Computed values

hexagonal BaPdAu [#187] / r2SCAN / Im ε_inter at ħω = 0.5 eV 0.31 / Im ε_inter at ħω = 0.75 eV 3.5 / Im ε_inter at ħω = 1 eV 7.1 / Im ε_inter at ħω = 1.25 eV 13 / Im ε_inter at ħω = 1.5 eV 11 / Im ε_inter at ħω = 2 eV 9.7
orthorhombic Rh2PtSb [#71] / r2SCAN / Im ε_inter at ħω = 3 eV 12 / Im ε_inter at ħω = 5 eV 8.0
cubic yttrium dialuminide (YAl2) [#227] / r2SCAN / Im ε_inter at ħω = 0.5 eV 46 / Im ε_inter at ħω = 0.75 eV 31 / Im ε_inter at ħω = 1 eV 25 / Im ε_inter at ħω = 1.25 eV 26 / Im ε_inter at ħω = 1.5 eV 29 / Im ε_inter at ħω = 2 eV 38
MgZrPd2Bi2 [I-42d] / r2SCAN / Im ε_inter at ħω = 0.5 eV 14 / Im ε_inter at ħω = 0.75 eV 13 / Im ε_inter at ħω = 1 eV 12 / Im ε_inter at ħω = 1.25 eV 15 / Im ε_inter at ħω = 1.5 eV 18 / Im ε_inter at ħω = 2 eV 21
cubic Mg3Ga [#221] / r2SCAN / Im ε_inter at ħω = 3 eV 8.1 / Im ε_inter at ħω = 5 eV 1.3
La4CoNi [P21/m] / r2SCAN / Im ε_inter at ħω = 3 eV 12 / Im ε_inter at ħω = 5 eV 5.1
orthorhombic Lu2Pt [#62] / r2SCAN / Im ε_inter at ħω = 0.5 eV 73 / Im ε_inter at ħω = 0.75 eV 41 / Im ε_inter at ħω = 1 eV 24 / Im ε_inter at ħω = 1.25 eV 16 / Im ε_inter at ħω = 1.5 eV 14 / Im ε_inter at ħω = 2 eV 18
rhombohedral Y4Ir2Cu [#166] / r2SCAN / Im ε_inter at ħω = 0.5 eV 41 / Im ε_inter at ħω = 0.75 eV 24 / Im ε_inter at ħω = 1 eV 18 / Im ε_inter at ħω = 1.25 eV 19 / Im ε_inter at ħω = 1.5 eV 17 / Im ε_inter at ħω = 2 eV 14
monoclinic Ca8Ag2Sn [#12] / r2SCAN / Im ε_inter at ħω = 3 eV 4.9 / Im ε_inter at ħω = 5 eV 2.9
La2RhAu [R-3m] / r2SCAN / Im ε_inter at ħω = 3 eV 13 / Im ε_inter at ħω = 5 eV 6.8
orthorhombic Sc5Zn2Ga5 [#71] / r2SCAN / Im ε_inter at ħω = 3 eV 14 / Im ε_inter at ħω = 5 eV 10
Ti2Fe3 [I4/mmm] / r2SCAN / Im ε_inter at ħω = 3 eV 20 / Im ε_inter at ħω = 5 eV 8.9
rhombohedral Y3Rh4In [#166] / r2SCAN / Im ε_inter at ħω = 0.5 eV 91 / Im ε_inter at ħω = 0.75 eV 48 / Im ε_inter at ħω = 1 eV 36 / Im ε_inter at ħω = 1.25 eV 24 / Im ε_inter at ħω = 1.5 eV 16 / Im ε_inter at ħω = 2 eV 11
tetragonal SrAg2Sb2 [#129] / r²SCAN+rVV10 / Im ε_inter at ħω = 0.5 eV 29 / Im ε_inter at ħω = 0.75 eV 17 / Im ε_inter at ħω = 1 eV 7.4 / Im ε_inter at ħω = 1.25 eV 4.9 / Im ε_inter at ħω = 1.5 eV 3.8 / Im ε_inter at ħω = 2 eV 9.0
rhombohedral CrMnNi4Sn2 [#166] / r2SCAN / Im ε_inter at ħω = 3 eV 9.6 / Im ε_inter at ħω = 5 eV 7.9
orthorhombic Hf3NiPt2GaAl2 [#38] / r2SCAN / Im ε_inter at ħω = 3 eV 15 / Im ε_inter at ħω = 5 eV 12